compound, system, method, remark, result
CH₂C(CH₂)N* dissociation into CH₂CN* and CH₂* on the Ni/Si-terminated NiSi(111) surface, -, optB88-vdW//rev-vdW-DF2, not checked against measurements; the surface itself rearranges, reaction energy with each species adsorbed separately 0.32 eV
Ru(acac)3 + O → Ru(CH₃C(O)CHC(CH₂)O)(acac)2 + OH (reactants and products adsorbed on Ru(10-15)), acac: acetylacetonate, optB88-vdW//rev-vdW-DF2, this method puts whole depositions too far uphill, reaction energy with each species adsorbed separately -0.31 eV
hydroxylated MgO(111) bearing 13.1 bridging OH groups per nm², "reaction O-H* + O-Mg(C5H5)* → (O)2Mg* + CpH (later ligand exchange; following O-H* + MgCp2 → O-Mg(C5H5)* + CpH; the grafted Mg is bonded to one O and two OH of the surface), 0.91 nm² cell", ωB97M-V//r²SCAN+rVV10, not checked against measurements, reaction energy to the separated products 2.68 eV
otherwise H-passivated 4H-SiC(000-1) surface with bilayer-high steps, "reaction SiH3* + H* → SiH2* + H2(g) (elimination from an adsorbed fragment; the group's H leaves with the other site's H) at an atom of a step's edge and the lower terrace's nearest (Si-SiH3 and C-H), 2.62 nm² cell", HSE06-D3(BJ)//r²SCAN+rVV10, not checked against measurements, "reaction energy to the separated products 0.83 eV; reaction energy to the adsorbed products, before desorption 0.76 eV; E_des of the gaseous product 0.07 eV"
step in which adsorbed TiI₄ and adsorbed SiI₃ react to give adsorbed TiI₃ and adsorbed SiI₄ on Si-terminated C54-TiSi₂(111), -, optB88-vdW//rev-vdW-DF2, this method puts whole depositions too far uphill, reaction energy with each species adsorbed separately 0.65 eV
SiHI* → SiI* + H* on the Si-terminated (10-11) surface of hexagonal MoSi₂, -, RPBE//rev-vdW-DF2, not checked against measurements; the surface itself rearranges, reaction energy with each species adsorbed separately -0.59 eV
Langmuir–Hinshelwood step cyclo[C(O)CH₂CH₂CHCHCH₂CH₂CH](a) + O(a) → cyclo[C(O)CH₂CHCHCHCH₂CH₂CH](a) + OH(a) over Cu(111), -, RPBE//rev-vdW-DF2, not checked against measurements, reaction energy with each species adsorbed separately 0.22 eV
CHC(a) → C2(a) + H(a) on the Al-terminated (100) face of RuAl, -, RPBE//rev-vdW-DF2, not checked against measurements, reaction energy with each species adsorbed separately 0.33 eV
CH₃Cl* → CH₃* + Cl* step on the Ni-terminated δ-Ni₂Si(100) slab (axes b < a < c), -, RPBE//rev-vdW-DF2, not checked against measurements, reaction energy with each species adsorbed separately -0.85 eV
reaction Rh(acac)(cod)* → Rh(acac)* + cod* on Rh(111), "acac: acetylacetonate, cod: 1,5-cyclooctadiene", r²SCAN+rVV10//rev-vdW-DF2, this method puts whole depositions too far uphill; the slab's lower magnetic state isn't used, reaction energy with each species adsorbed separately 0.81 eV
a-Si₃N₄ slab terminated by NH₂ (4.3 nm⁻²) and NH (4.3 nm⁻²), "reaction NH2* + Hthd → thd* + NH3 (Hthd = 2,2,6,6-tetramethyl-3,5-heptanedione (enol)), 2.33 nm² cell", optB88-vdW//r²SCAN+rVV10, not checked against measurements; its edge-sharing tetrahedra may be unusually reactive; one patch of a glass that a learned potential made; the slab has a lower form, "overall reaction energy, separated reactants to separated products -0.61 eV"
reaction Zn(N(CH3)2)(C2H5)* → Zn(N(CH3)2)* + C2H5* on Mo(110), -, rev-vdW-DF2, this method puts whole depositions too far uphill, reaction energy with each species adsorbed separately -0.70 eV
bare W(110), "reaction MoCl5 → MoCl5* (between the inhibitors) at a full inhibitor layer of ethanol (bound by EtOH → C2H5O* + ½ H2; 6.7 per nm²), 1.48 nm² cell", optB88-vdW//r²SCAN+rVV10, "not checked against measurements; the inhibitors move aside, over an unknown barrier", ΔE_rxn (separated reactants → adsorbed products) -1.19 eV
AlF₂I* → AlFI* + F* on Al/Co-terminated CoAl(110), -, optB88-vdW//rev-vdW-DF2, this method puts whole depositions too far uphill; a pose with a barely broken bond is lower; a bond is so stretched that an adsorbate may be little more than its pieces, reaction energy with each species adsorbed separately -0.19 eV
the reaction Rh(C2H5)Cl2* → Rh(C2H4)Cl2* + H* on Al/Rh-terminated RhAl(110), -, r²SCAN+rVV10//rev-vdW-DF2, this method puts whole depositions too far uphill, reaction energy with each species adsorbed separately -0.32 eV
reaction ZrCl4* + SiH3* → ZrCl3* + SiH3Cl* on Si-terminated ZrSi2(021) (axes c < a < b), -, r²SCAN+rVV10//rev-vdW-DF2, this method puts whole depositions too far uphill, reaction energy with each species adsorbed separately 0.93 eV
the reaction Hacac* → acac* + H* on Si-terminated CoSi2(111), "Hacac: acetylacetone (enol), acac: acetylacetonate", r²SCAN+rVV10//rev-vdW-DF2, not checked against measurements, reaction energy with each species adsorbed separately -0.55 eV
amorphous Al₂O₃ surface bearing 7.2 OH groups per nm², "reaction C4H10O3P* + H2 → BuPO3H2 + H* at a full inhibitor layer of butylphosphonic acid (bound by BuPO3H2 + OH* → PC4H10O3* + H2O; 5.4 per nm²), 1.11 nm² cell", ωB97M-V//r²SCAN+rVV10, r2SCAN+rVV10 missed its lab check on layers' densities and losses; one patch of a glass that a learned potential made; the reference surface relaxed to a lower form; the slab has a lower form, ΔE_rxn (separated reactants → adsorbed products) 1.64 eV
amorphous HfO₂ surface bearing 6.7 OH groups per nm², "reaction O-H* + Ru(EtCp)2 → O-Ru(EtCp)* + EtCpH (Ru(EtCp)2 = bis(ethylcyclopentadienyl)ruthenium) at a full inhibitor layer of (dimethylamino)trimethylsilane (bound by SiMe3(NMe2) + H* → SiC3H9* + C2H7N; 2.5 per nm²), 1.19 nm² cell", rev-vdW-DF2//r²SCAN+rVV10, not checked against measurements; one patch of a glass that a learned potential made, "overall reaction energy, separated reactants to separated products 1.64 eV"
Ir(111) with a terrace F coverage of 1.0 nm⁻², "etch step *IrF4 + *F → IrF5(g) (the Ir is an adatom, and takes F from the terrace), 1.02 nm² cell", RPBE//r²SCAN+rVV10, not checked against measurements; other bonds change too, "reaction energy to the adsorbed products, before desorption 0.51 eV"
conversion of the adsorbates Al(CH₃CH(CH₂)CH₃)3Cl and ScCl₂ into the adsorbates Al(CH₃CH(CH₂)CH₃)2Cl and Sc(CH₃CH(CH₂)CH₃)Cl₂ on Al₃Sc(111) terminated by a mixed Al–Sc layer, -, RPBE//rev-vdW-DF2, this method puts whole depositions too far uphill, reaction energy with each species adsorbed separately -0.70 eV
amorphous CaMgSi2O6, "reaction Ca-O + H2O → Ca-OH + H-O of one molecule with one Ca-O bond, mean over 3 typical bonds", PBE0-D3(BJ) on r²SCAN+rVV10 geometries, the same calculation in r2SCAN+rVV10 missed its lab check on reaction energies; a learned potential made the glass; the search is unsure in glasses with a metal; many such bonds gave no path; at some sites the attacked bond doesn't fully break, overall reaction energy from the free gas molecule and guest-free glass to the product (negative if downhill) 0.52 eV
CHNH₂(a) → CHNH(a) + H(a) on the Si-terminated (110) face of Mo₃Si, -, rev-vdW-DF2, not checked against measurements, reaction energy with each species adsorbed separately 0.34 eV
bare Pt(111), "reaction RuCpEt(CO)2 → C9H9O2Ru* + H* (by C-H scission; RuCpEt(CO)2 = dicarbonyl(cyclopentadienyl)(ethyl)ruthenium), 1.07 nm² cell", optB88-vdW//r²SCAN+rVV10, not checked against measurements; its electronic state is in doubt, ΔE_rxn (separated reactants → adsorbed products) -1.96 eV
"hydroxylated monoclinic ZrO2(-111), with 4.5 bridging OH per nm²", "reaction O-H* + MoOCl4 → O-MoOCl3* + HCl, 1.33 nm² cell", r²SCAN+rVV10, not checked against measurements, "overall reaction energy, separated reactants to separated products -2.33 eV"
surface reaction Ti(N(CH₃)₂)2Cl₂(ads) + AlCl₂(ads) → Ti(N(CH₃)₂)2Cl(ads) + AlCl₃(ads) on aluminum-terminated γ-TiAl(110), -, r²SCAN+rVV10//rev-vdW-DF2, this method puts whole depositions too far uphill; the slab's lower magnetic state isn't used, reaction energy with each species adsorbed separately 0.08 eV
CH₃CH₂CH₂* → CH₃CHCH₂* + H* on Ni(111), -, rev-vdW-DF2, not checked against measurements, reaction energy with each species adsorbed separately -0.42 eV
CHCOH* → CHCO* + H* on Co(0001), -, RPBE//rev-vdW-DF2, not checked against measurements, reaction energy with each species adsorbed separately -0.18 eV
step in which adsorbed Al(C₂H₅)₃Cl and adsorbed Ir(CO)₃ react to give adsorbed Al(C₂H₅)₂Cl and adsorbed Ir(C₂H₅)(CO)₃ on Al/Ir-terminated IrAl(110), -, rev-vdW-DF2, this method puts whole depositions too far uphill; a bond is so stretched that an adsorbate may be little more than its pieces, reaction energy with each species adsorbed separately -0.75 eV
the reaction CH3N* → CH3* + N* on N-terminated ε-TaN(10-11), -, rev-vdW-DF2, not checked against measurements, reaction energy with each species adsorbed separately -0.21 eV
H-terminated Si(111) (one H per surface Si atom), "etch step (*Si)Si(OH)3 + H2O2(g) → *Si(OH) + Si(OH)4(g) (H2O2 breaking the last Si-Si back bond; once the site has reacted with 2 H2O), 1.15 nm² cell", HSE06-D3(BJ)//r²SCAN+rVV10, not checked against measurements; may include the relief of strain in an etched pit, overall reaction energy (isolated reactants to isolated products) -5.00 eV
splitting of Si₂Cl₆* into 2 SiCl₃* on the IrSi(011) slab terminated by Si atoms (axes ordered b < a < c), -, optB88-vdW//rev-vdW-DF2, not checked against measurements, reaction energy with each species adsorbed separately -2.31 eV